First-principles data

Ag1 Co1 Cu1 O2 (space group #62) | PBE+U | formation energy per atom: -0.77 eV/atom
Hf1 O6 Pb1 Sr2 (space group #225) | SevenNet-l3i5 (machine-learned potential) | formation energy per atom: -2.50 eV/atom
K1 La1 Ru2 Se6 (space group #123) | MACE-MPA-0 (machine-learned potential) | formation energy per atom: -0.69 eV/atom
Cs2RbSn3I9 (space group P-3m1) | PET-OMAD-S (machine-learned potential) | formation energy per atom: -1.05 eV/atom
Mg2 O6 Ti1 Zr1 (space group #225) | PBEsol | formation energy per atom: -2.57 eV/atom
Co1 Ni1 Si1 (space group #38) | MACE-MPA-0 (machine-learned potential) | formation energy per atom: -0.45 eV/atom
TaPtTe4 (space group P2/m) | PBE+D3(BJ) | formation energy per atom: -0.21 eV/atom
Al1 Co1 Mn1 Si1 (space group #216) | PET-OMat-S (machine-learned potential) | formation energy per atom: -0.45 eV/atom
Hf1 O4 Zr1 (space group #12) | SevenNet-0 (machine-learned potential) | formation energy per atom: -3.47 eV/atom
Y5Ni2Bi (space group I4/mcm) | PBE | formation energy per atom: -0.47 eV/atom
Ba2SiNbS6 (space group P-3m1) | PBEsol | formation energy per atom: -1.37 eV/atom
Al1 Bi2 O6 Sc1 (space group #123) | PBEsol | formation energy per atom: -2.10 eV/atom
Cu3 Li4 Nb1 O8 (space group #12) | PBEsol | formation energy per atom: -1.58 eV/atom
Ge1 Sb2 Sc2 Se7 (space group #164) | LDA | formation energy per atom: -0.83 eV/atom
Al1 Cd1 In1 Te4, two-dimensional crystal | TPSS (remark: doubtful: it includes the strain energy of another functional's geometry) | formation energy per atom: -0.32 eV/atom
Pt4 S1 Se4 Te3 (space group #6) | PBE+D3(BJ) | formation energy per atom: -0.37 eV/atom